Computed values

- Sr2BiGeSe5 (Cmc21, orthorhombic): r2SCAN+rVV10 average net Bader charge per Sr atom 1.54 e, average net Bader charge per Bi atom 1.13 e, average net Bader charge per Ge atom 0.78 e, average net Bader charge per Se atom -1.00 e
- LaNi2Ir (R-3m, rhombohedral): DFT (r2SCAN) average net Bader charge per La atom 1.57 e, average net Bader charge per Ni atom -0.27 e, average net Bader charge per Ir atom -1.03 e
- Dy3Si2O6Cl5 (C2/m): DFT (r2SCAN) average net Bader charge per Dy atom 2.23 e, average net Bader charge per Si atom 3.34 e, average net Bader charge per O atom -1.61 e, average net Bader charge per Cl atom -0.74 e
- Hf2ZrNi2AuZn3 (Amm2, orthorhombic): DFT (r2SCAN) average net Bader charge per Hf atom 1.62 e, average net Bader charge per Zr atom 1.59 e, average net Bader charge per Ni atom -1.38 e, average net Bader charge per Au atom -1.31 e, average net Bader charge per Zn atom -0.25 e
- cubic antiperovskite Mn3CuN: DFT (r2SCAN) average net Bader charge per Mn atom 0.79 e, average net Bader charge per Cu atom -0.69 e, average net Bader charge per N atom -1.68 e
- Fe2Ni5Pt5 (C2/m): DFT (r2SCAN) average net Bader charge per Fe atom 0.78 e, average net Bader charge per Ni atom 0.27 e, average net Bader charge per Pt atom -0.58 e
- VHBrCl6 (P1): r2SCAN+rVV10 average net Bader charge per V atom 1.86 e, average net Bader charge per H atom 0.36 e, average net Bader charge per Br atom 0.20 e, average net Bader charge per Cl atom -0.40 e
- Ti6Ge5 (Ibam, orthorhombic): DFT (r2SCAN) average net Bader charge per Ti atom 1.20 e, average net Bader charge per Ge atom -1.44 e
- Ca5Al5Sn (P-6m2, hexagonal): DFT (r2SCAN) average net Bader charge per Ca atom 1.29 e, average net Bader charge per Al atom -0.82 e, average net Bader charge per Sn atom -2.34 e
- Y6As5Te (C2/m, monoclinic): r2SCAN+rVV10 average net Bader charge per Y atom 1.80 e, average net Bader charge per As atom -1.88 e, average net Bader charge per Te atom -1.41 e
- KTl2AlF6 (Fm-3m, cubic): DFT (r2SCAN) average net Bader charge per K atom 0.88 e, average net Bader charge per Tl atom 0.89 e, average net Bader charge per Al atom 2.63 e, average net Bader charge per F atom -0.88 e
- HfPtGa5 (P4/mmm, tetragonal): DFT (r2SCAN) average net Bader charge per Hf atom 1.40 e, average net Bader charge per Pt atom -1.38 e, average net Bader charge per Ga atom 0.00 e
- SrCaPtAl (R3m, rhombohedral): r2SCAN+rVV10 average net Bader charge per Sr atom 1.11 e, average net Bader charge per Ca atom 0.94 e, average net Bader charge per Pt atom -3.24 e, average net Bader charge per Al atom 1.20 e
- PbZrGeO5 (C2/c, monoclinic): DFT (r2SCAN) average net Bader charge per Pb atom 1.47 e, average net Bader charge per Zr atom 2.72 e, average net Bader charge per Ge atom 2.46 e, average net Bader charge per O atom -1.33 e
- Ba2Ag4Zn3Ga (P-4m2, tetragonal): DFT (r2SCAN) average net Bader charge per Ba atom 1.27 e, average net Bader charge per Ag atom -0.60 e, average net Bader charge per Zn atom -0.01 e, average net Bader charge per Ga atom -0.10 e
- Li3CrO4 (Pc, monoclinic): r2SCAN+U average net Bader charge per Li atom 0.90 e, average net Bader charge per Cr atom 2.10 e, average net Bader charge per O atom -1.20 e
- C16H20N2O6 (P-1): r2SCAN+rVV10 average net Bader charge per C atom 0.31 e, average net Bader charge per H atom 0.14 e, average net Bader charge per O atom -1.06 e, average net Bader charge per N atom -0.75 e
- Li2ZnH4 (Pnma, orthorhombic): DFT (r2SCAN) average net Bader charge per Li atom 0.89 e, average net Bader charge per Zn atom 0.67 e, average net Bader charge per H atom -0.61 e
- CaMg4Sn5 (P4/mmm): DFT (r2SCAN) average net Bader charge per Ca atom 1.33 e, average net Bader charge per Mg atom 1.48 e, average net Bader charge per Sn atom -1.45 e
- YPt2Au (I-4m2, tetragonal): DFT (r2SCAN) average net Bader charge per Y atom 1.81 e, average net Bader charge per Pt atom -0.67 e, average net Bader charge per Au atom -0.46 e
- Y3Ru2Ge3 (Cmcm, orthorhombic): DFT (r2SCAN) average net Bader charge per Y atom 1.64 e, average net Bader charge per Ru atom -1.06 e, average net Bader charge per Ge atom -0.93 e
- Sc3Fe2Zn (P4/mmm): DFT (r2SCAN) average net Bader charge per Sc atom 1.38 e, average net Bader charge per Fe atom -1.39 e, average net Bader charge per Zn atom -1.38 e
- La2GeSb (Cmcm): r2SCAN+rVV10 average net Bader charge per La atom 1.45 e, average net Bader charge per Ge atom -1.26 e, average net Bader charge per Sb atom -1.64 e
- Mg2CuIn (Amm2, orthorhombic): DFT (r2SCAN) average net Bader charge per Mg atom 1.48 e, average net Bader charge per Cu atom -1.40 e, average net Bader charge per In atom -1.57 e